Calculated properties

| compound | space group | method | theoretical band gap E_g [eV] |
|---|---|---|---|
| BaSrAu2Sb2 | P-3m1 | r2SCAN+rVV10 | 0.00 |